First-principles data

[HSE] Mg3BN3 [P4/mmm], Si substituting for B, 1 in 8: calculated largest spacing between adjacent energy levels near the Fermi level = 0.644 eV, calculated HOMO-LUMO energy gap ΔEHL = 0.000 eV, net μ_spin per cell = 1 μ_B, maximum atom-resolved spin moment = 0.105 μ_B
[r²SCAN] hexagonal Hf4ZnC2Sb [#187], neutral Hf vacancy (V_{Hf}) (site 2 of 2), 32-atom simulation cell: mean outward displacement of first-shell atoms from the defect site = 0.113 angstrom, maximum atomic displacement in the host lattice = 0.336 angstrom
[HSEsol] tetragonal Ga3NP2 [#119]: energy at which optical absorption first reaches 10 per micrometre = 2.619 eV, reflectance at 589 nm = 27.30 %, 589 nm refractive index = 3.179, 589 nm extinction coefficient = 0.167, 193 nm refractive index = 2.536, 193 nm extinction coefficient = 2.891
[HSE] rhombohedral Nb2Fe3Co [#166], Au substituting for Co (Au_{Co}), 1 out of 4: DOS near EF (about ±0.4 eV) = 0.537 states/eV per atom, spin polarisation of the electronic states near the Fermi level = 39.03 %, net μ_spin per cell = 43.9 μ_B, maximum atom-resolved spin moment = 3.203 μ_B
[EAM (force field)] tetragonal TiCoAgAl [#99] (remark: doubtful: it relaxed to a cell whose proportions differ from the given one's by over 8%): lowest Γ-point phonon frequency excluding acoustic modes (imaginary reported as negative) = 90.03 cm⁻¹
[HSE] tetragonal MnAuZn2(100) surface [#119], d_slab = 4.0 Å: DOS near EF (about ±0.2 eV) = 0.326 states/eV per atom, maximum atom-resolved spin moment = 4.577 μ_B
[rVV10] tetragonal La2CuZn4Al3 [#115]: DOS near EF (about ±0.4 eV) = 0.495 states/eV per atom
[r²SCAN] trigonal BeHg2Te3 [#156], neutral Te vacancy (V_{Te}) (site 6 of 6), 36-atom simulation cell: net μ_spin per cell = 0.000 μ_B, maximum atom-resolved spin moment = 0.000 μ_B
[r²SCAN+rVV10] monoclinic W3MoS3Se5 [#6], Fe substituting for Mo (Fe_{Mo}), 1 out of 4: net μ_spin per cell = 2 μ_B, maximum atom-resolved spin moment = 1.802 μ_B
[HSE] orthorhombic Y3Sn7 [#65], neutral Sn vacancy (V_{Sn}) (site 2 of 4), Y-rich environment, 30 atoms per supercell (remark: doubtful: it includes the strain energy of another functional's geometry): formation enthalpy = 0.80 eV
[LDA] rhombohedral CdAl2SnO6 [#146], neutral Cd vacancy (V_{Cd}), 40-atom simulation cell: net μ_spin per cell = 2 μ_B, maximum atom-resolved spin moment = 0.378 μ_B
[HSE] Ba2CdB2O6, thin film exposing the (100) face, ca. 8 Å thick: calculated min. direct gap = 4.121 eV